{"formula": "MgZnO2", "sg": "R-3m", "xc": "DFT-HSE06", "computed band gap [eV]": 4.4, "expt.": "Mg0.5Zn0.5O (alloy): band gap 4.5 eV (film, metastable solid solution)"}
{"formula": "Al2Ir5La", "sg": "#139", "case": "constrained to the LaPt5Al2 lattice", "xc": "DFT-r2SCAN", "density of states within about 0.2 eV of the Fermi level [states/eV per atom]": 0.695}
{"formula": "AgAl4Cu", "sg": "#124", "xc": "DFT-r2SCAN", "density of states within about 0.4 eV of the Fermi level [states/eV per atom]": 0.302}
{"formula": "Cl4Cs2Yb", "sg": "#139", "xc": "DD-RSH-CAM+SOC", "computed band gap [eV]": 6.7}